Computed values

According to r2SCAN, BeGa2N4Si (Pc, No. 7) has a D_calc of 4.89 g/cm^3, a signed distance to the hull of all other phases (positive above) of 68 meV/atom and a cohesive energy Ec of 5.12 eV per atom.
At the r2SCAN level, quartz-type germanium dioxide shows a D_calc of 4.26 g/cm^3, a signed distance to the hull of all other phases (positive above) of 58 meV/atom and a cohesive energy Ec of 4.95 eV per atom. Measurements on it find a density of 4.21 g/cm³ (trigonal) and a cohesive energy of 4.9094 eV per atom (hexagonal, 0 K).
According to r²SCAN+U+rVV10, LiMnO4V (Pnma, No. 62) has a D_calc of 3.70 g/cm^3.
According to r²SCAN+rVV10, Zn3HfPN5 (P21) has a D_calc of 6.91 g/cm^3, a signed distance to the hull of all other phases (positive above) of 25 meV/atom and a cohesive energy Ec of 4.75 eV per atom.
At the r2SCAN level, B4GaMo2Ta (Pmmm, No. 47) shows a D_calc of 9.77 g/cm^3, a signed distance to the hull of all other phases (positive above) of 59 meV/atom, a cohesive energy Ec of 6.34 eV per atom and an electronic density of states at the Fermi level N(EF) of 0.27 per eV per atom.
At the r²SCAN+U level, CuLa5O15Ti3 (P3c1, No. 158) shows a D_calc of 6.47 g/cm^3 and a signed distance to the hull of all other phases (positive above) of 25 meV/atom.
According to r2SCAN, MoO5Sc2 (C2/m, No. 12) has a D_calc of 4.80 g/cm^3, a signed distance to the hull of all other phases (positive above) of 44 meV/atom and a cohesive energy Ec of 6.64 eV per atom.
At the r2SCAN level, Ge3Si (R-3m, No. 166) shows a D_calc of 4.72 g/cm^3, a signed distance to the hull of all other phases (positive above) of 172 meV/atom, a cohesive energy Ec of 3.90 eV per atom and an electronic density of states at the Fermi level N(EF) of 0.27 per eV per atom.
At the r²SCAN+U level, Y2NiF8 (C2/m) shows a D_calc of 4.51 g/cm^3 and a signed distance to the hull of all other phases (positive above) of 49 meV/atom.
According to r2SCAN, Li6N3NaNi2 (P-3m1, No. 164) has a D_calc of 2.68 g/cm^3 and a cohesive energy Ec of 3.20 eV per atom.
At the r2SCAN level, IrO4Ti (P2_1/c, No. 14) shows a D_calc of 8.07 g/cm^3, a signed distance to the hull of all other phases (positive above) of 13 meV/atom, a cohesive energy Ec of 5.99 eV per atom and an electronic density of states at the Fermi level N(EF) of 0.25 per eV per atom.
At the r²SCAN+U level, MgO5V4 (C2/m, No. 12) shows a D_calc of 4.59 g/cm^3 and a signed distance to the hull of all other phases (positive above) of 181 meV/atom.
According to r²SCAN+rVV10, AlInO5Sn (P-1, No. 2) has a D_calc of 5.79 g/cm^3, a signed distance to the hull of all other phases (positive above) of 78 meV/atom and a cohesive energy Ec of 5.32 eV per atom.
At the r²SCAN+rVV10 level, As4Hf3La (P-3m1, No. 164) shows a D_calc of 9.30 g/cm^3, a signed distance to the hull of all other phases (positive above) of 84 meV/atom, a cohesive energy Ec of 5.82 eV per atom and an electronic density of states at the Fermi level N(EF) of 0.32 per eV per atom.
According to r2SCAN, AlN6Ta3 (C2/m, No. 12) has a D_calc of 8.91 g/cm^3, a signed distance to the hull of all other phases (positive above) of 70 meV/atom and a cohesive energy Ec of 6.89 eV per atom.
At the r²SCAN+U level, manganese(II) oxide (P6_3/mmc, No. 194) shows a D_calc of 5.36 g/cm^3. Experimentally, MnO (manganosite, periclase group, Fm-3m) has a density of 5.365 g/cm³.
According to r²SCAN+rVV10, Mo5NiP2 (C2, No. 5) has a D_calc of 9.02 g/cm^3, a signed distance to the hull of all other phases (positive above) of 52 meV/atom, a cohesive energy Ec of 5.61 eV per atom and an electronic density of states at the Fermi level N(EF) of 0.69 per eV per atom.
At the r²SCAN+U level, Na2O14OsTi4V (R3m, No. 160) shows a D_calc of 4.95 g/cm^3 and an electronic density of states at the Fermi level N(EF) of 0.061 per eV per atom.
At the r²SCAN+rVV10 level, AlSiTeY (P3m1, No. 156) shows a D_calc of 4.35 g/cm^3, a signed distance to the hull of all other phases (positive above) of 96 meV/atom and a cohesive energy Ec of 4.63 eV per atom.
At the r²SCAN+U level, FeNi2O6Sb (R3, No. 146) shows a D_calc of 6.16 g/cm^3 and a signed distance to the hull of all other phases (positive above) of 32 meV/atom.
According to r²SCAN+U, Nb2VO5 (P21) has a D_calc of 5.67 g/cm^3 and a signed distance to the hull of all other phases (positive above) of 17 meV/atom.
According to r2SCAN, MnSc2In2Al3O12 (P-6m2) has a D_calc of 4.99 g/cm^3, a signed distance to the hull of all other phases (positive above) of 36 meV/atom and a cohesive energy Ec of 5.95 eV per atom.
At the r²SCAN+U+rVV10 level, NdNi2O6Sb (C2/m, No. 12) shows a D_calc of 6.34 g/cm^3 and a signed distance to the hull of all other phases (positive above) of 305 meV/atom.
At the r2SCAN level, As2BaSi2 (P4_2mc, No. 105) shows a D_calc of 4.51 g/cm^3, a signed distance to the hull of all other phases (positive above) of 3 meV/atom and a cohesive energy Ec of 4.07 eV per atom.